Computed values

crystal & symmetry & case & functional & remark & result \\
\hline
reaction MoH(EtCp)2* → MoH(EtCp)* + (EtCp)* on Mo(110) & - & - & r²SCAN+rVV10//rev-vdW-DF2 & this method puts whole depositions too far uphill & reaction energy (each species adsorbed separately) -0.30 eV \\
the gas-phase ion-pair formation e⁻ + GaF3(C2H4) → GaF2(C2H4)⁺ + F⁻ + e⁻ & - & - & PBE0-D3(BJ)//ωB97X-D3(BJ) & not checked against measurements & thermochemical threshold energy at 0 K 9.53 eV \\
gaseous VOF3⁻ & - & doublet, anion of: trifluorooxovanadium & ωB97X-D3(BJ) & - & Hirshfeld charge on the V atom 0.46 e; Hirshfeld charge on the O atom -0.43 e; Hirshfeld charge on each F atom -0.34 e; Hirshfeld spin population on the V atom 0.95; Hirshfeld spin population on the O atom -0.06; Hirshfeld spin population on each F atom 0.03 \\
antipolar o-HfO$_2$ (100) film (Pbca, freestanding, 3 cation layers thick) & - & clean slab, indexed to a 10.0 × 5.2 × 5.0 Å bulk cell & r²SCAN+rVV10 & not checked against measurements; it may have no barrier to the lower form; only metastable & mean bond length of O bound to 2 cations (at the face with the higher vacuum level) 1.95 Å; mean Bader charge of O bound to 2 cations (at the face with the higher vacuum level) -1.21 e; mean bond length of O bound to 3 cations (at the face with the higher vacuum level) 2.10 Å; mean Bader charge of O bound to 3 cations (at the face with the higher vacuum level) -1.31 e \\
Si-substituted GaAs (F-43m, 3.12% Si occupancy on the As site, 6.9×10²⁰ cm⁻³) & - & neutral dopants arranged periodically, fixed undoped r2SCAN cell, without spin-orbit interaction & LAK on r²SCAN geometries & the same calculation in HSE06 missed its lab check & calculated change in the band gap on doping (between the host-like band edges) -0.028 eV \\
otherwise H-covered Si(001)-2×1, with its top three layers of Ge & - & reaction Cl* + H* → HCl(g) (recombinative desorption) at neighbouring atoms of two dimers in one row (Ge-Cl and Ge-H), 2.36 nm² simulation cell & r²SCAN+rVV10 & not checked against measurements & reaction energy (to the separated products) 2.38 eV; reaction energy (to the adsorbed products, before desorption) 2.42 eV; desorption energy of the gaseous product -0.04 eV \\
HF-adsorbed Si(100) (θ = 3.4 HF/nm², clean starting surface: p(2×2), buckled dimers) & - & in-plane supercell area: 1.18 nm2 & r²SCAN+rVV10 & from a provisional projection & mean F-Si ICOHP (added F bonded to 1 Si) -8.02 eV; mean F-Si bond order ICOBI (added F bonded to 1 Si) 0.65 \\
gas-phase reaction WOI2 → WOI + I & - & - & PBE0-D3(BJ) & not checked against measurements & reaction enthalpy at 298 K 320.3 kJ/mol; reaction entropy at 298 K and 1 bar 132 J/(mol K) \\
PtAl2 & Fm-3m & F trapped at a vacancy of Pt, F next to 2 Al, including the vacancy's formation, F taken from F2 gas, removed Pt referred to the pure element & PBEsol on rescaled r²SCAN geometries & not checked against measurements & solution energy (without zero-point energy) -0.22 eV; solution energy (with zero-point energy from r2SCAN) -0.21 eV \\
two H atoms trapped in an O vacancy in low-density amorphous InGaZnO$_4$ (ρ = 4.75 g/cm³) & - & - & HSE06 (relaxed in HSE06) & a learned potential made the glass; not checked against measurements & standard deviation over sites of the lowest single-hop barrier (charge 0, H moves among the metals) 0.31 eV \\
Zr5Sn3B & P63/mcm & r2SCAN structure & LAK + Boltzmann transport with a constant mean free path & the same calculation in r2SCAN missed its lab check; the mean Hall coefficient's sign depends on the scattering that is assumed; so anisotropic that a polycrystal's value can lie far from the mean & ordinary weak-field Hall coefficient at 295 K (negative if electron-like) (field along a) -2.67 ×10⁻¹⁰ m³/C; ordinary weak-field Hall coefficient at 295 K (negative if electron-like) (field along c) -1.11 ×10⁻¹⁰ m³/C; ordinary weak-field Hall coefficient at 295 K (negative if electron-like) (averaged over directions) -2.15 ×10⁻¹⁰ m³/C \\
amorphous oxide with a metal composition of In:Ga:Zn = 1:1:2 & - & O atom (bonded to 2 Ga and 2 Zn at 1.86 to 2.14 Å), non-defective cell, melt-quench realization 3 & LAK on r²SCAN geometries & such values missed their lab check; a learned potential made the glass & quadrupole coupling C_Q of ¹⁷O 3.06 MHz \\
gaseous SiCl3(CH2CHCH3) & - & - & ωB97X-D3(BJ) & - & dipole moment 1.97 D \\
CH$_3$NH(a) → CH$_2$NH(a) + H(a) on the Co(0001) facet & - & - & optB88-vdW//rev-vdW-DF2 & the same calculation in rev-vdW-DF2 missed its lab check & activation barrier from the adsorbed reactant 0.78 eV \\
a free-standing (001) film of 4 cation layers cut from polar orthorhombic (Pca21) Hf0.5Zr0.5O2 & - & polar axis c, Hf and Zr in alternate planes, with 2 × (O replaced by 2 F) on each face per 26 Å² cell, faces named by its polarization as cut & r²SCAN+rVV10 & not checked against measurements; the film left that phase as it relaxed, and what it became depends on the search & effective coordination number in cation layer 1 (counted from the polarization's positive face) 6.9; effective coordination number in cation layer 2 (counted from the polarization's positive face) 6.7; effective coordination number in cation layer 3 (counted from the polarization's positive face) 6.7; effective coordination number in cation layer 4 (counted from the polarization's positive face) 6.9 \\
rutile GeO2 & P42/mnm & F on O's site & DD-RSH-CAM & a further charge may be stable; this method missed its lab check & highest stable charge 1 e; lowest stable charge 0.00 e \\
amorphous oxide with a metal composition of In:Ga:Zn = 1:4:1 & - & In atom (neighbours O at 2.01, 2.08, 2.10, 2.10 and 2.24 Å; nearest metal Ga at 3.00 Å; 3.69 Å from the defect) at an O vacancy (charge +1; the missing O was bonded to 2 Ga; nearest metals Ga at 1.9 Å, Ga at 2.4 Å, Zn at 2.7 Å, Ga at 2.9 Å and Zn at 3.0 Å) & LAK on r²SCAN geometries & a learned potential made the glass; this form is never the stable one in HSE06 & net s spin on the atom (in its PAW sphere) 0.002 electrons; net p spin on the atom (in its PAW sphere) -0.001 electrons; net d spin on the atom (in its PAW sphere) 0.000 electrons \\
gaseous RuI(CO) & - & name: carbonyliodoruthenium & CCSD(T)//ωB97X-D3(BJ) & not checked against measurements; probably a little low, as the bonds to iodine come out too short & anion vertical detachment energy 2.80 eV \\
H$_2$O on the clean TiO$_2$-terminated tetragonal SrTiO$_3$(001) surface & - & adsorbed without dissociation, 0.83/nm² & ωB97M-V//r²SCAN+rVV10 & the real surface's reconstruction is left out & adsorption energy (negative if bound) -1.02 eV \\
gas-phase dissociative electron attachment e⁻ + GeHMeCl → GeHCl⁻ + CH3 & - & - & CCSD(T)//ωB97X-D3(BJ) & not checked against measurements & thermochemical threshold energy at 0 K 0.47 eV \\
the gas-phase dissociation Ga(MeCp) → Ga + MeCp & - & - & r²SCAN-D4//ωB97X-D3(BJ) & not checked against measurements & bond dissociation energy at 0 K 3.46 eV \\
aqueous half-reaction [WO3(OH)]⁻ + 2 H2O + H⁺ + e⁻ ⇌ [WO(OH)4(H2O)]⁻ & - & - & ωB97M-V/SMD//B3LYP-D4 with no outer waters & this method missed its lab check; the method's mean absolute error on like measurements is 0.49 V & standard reduction potential vs SHE -0.64 V \\
short-circuited VN(111)/Hf$_{0.5}$Zr$_{0.5}$O$_2$(001)/VN(111) capacitor with a polar Pca2_1 film and V-terminated electrodes & - & 8 cation planes thick, ordered alloy, rock-salt VN strained to fit the film, abrupt single-domain model, polarization counted from cubic fluorite, at the interface that the polarization points toward & r²SCAN+rVV10 & not checked against measurements & areal density of contacts from the film's Hf to the electrode's V 12.6 per nm²; shortest length of contacts from the film's Hf to the electrode's V 2.79 Å; mean length of contacts from the film's Hf to the electrode's V 3.17 Å \\
gas-phase dissociative ionization e⁻ + Ir(acac)(CO) → Ir(CO) + acac⁺ (rearranged) + 2 e⁻ & - & acac: acetylacetonato & PBE0-D3(BJ)//ωB97X-D3(BJ) & not checked against measurements & thermochemical threshold energy at 0 K 11.95 eV \\